Computed values

* Ir4Ga3As3Se6 (R-3): r2SCAN+rVV10 bulk modulus B_0 121 GPa
* Ga5Ta2Ti2Sb3 (P2), (021) facet: r2SCAN+rVV10 surface energy 1.5 J m-2